Simulation summary

r²SCAN+rVV10 predicts that orthorhombic BiAl2SbO8 (space group Cmmm, no. 65) has a theoretical E_g of 1.0 eV.
r²SCAN+D3(BJ) predicts that a two-dimensional crystal of monoclinic TiZrTe4 (space group C2/m, no. 12) (2-layer stack) has a theoretical E_g of 0.0 eV.
r²SCAN predicts that orthorhombic Ni4Ti3Ge4 (space group Immm, no. 71) has a theoretical E_g of 0.0 eV.
HSE12 gives a (010) slab of monoclinic HgCuO2 (space group C2/m, no. 12) (slab thickness = 4.5 Å) a theoretical E_g of 1.7 eV.
HSE06 predicts that a (11-20) slab of rhombohedral LaCsTe2 (space group R-3m, no. 166) (slab thickness = 14.1 Å) has a theoretical E_g of 2.2 eV.
r²SCAN predicts that a (001) slab of monoclinic CuAgO2 (space group P21/c, no. 14) (slab thickness = 12.0 Å) has a theoretical E_g of 0.0 eV.
r²SCAN gives a (100) slab of tetragonal PtRh2 (space group I4/mmm, no. 139) (slab thickness = 8.1 Å) a theoretical E_g of 0.0 eV.
HSE06 gives monoclinic Ag3Au (space group C2/m, no. 12) a theoretical E_g of 0.0 eV.
B3LYP gives trigonal S (space group P3221, no. 154) a theoretical E_g of 3.4 eV. Experiment gives S (Fddd) a band gap of 2.5 eV.
HSE06 gives a (11-20) slab of hexagonal Ni3C (space group P6322, no. 182) (slab thickness = 9.0 Å) a theoretical E_g of 0.0 eV.
evGW0@PBEsol predicts that orthorhombic Al2In2PSbAs2 (space group Cmm2, no. 35) has a theoretical E_g of 0.9 eV.
GW (G0W0 from r²SCAN) predicts that Cs4MgP2 (space group R-3m) has a theoretical E_g of 1.5 eV.